Computed values

V_O–2H complex near the interface of m-HfO2(001) on a-SiO2, located in the monoclinic-phase HfO2, 1.5 Å off interface #1 | DFT-HSE06 (remark: one site in one model; this method missed its lab check) | Fermi contact coupling of 177Hf at the atom carrying the most spin, charge state +1: -37.3 MHz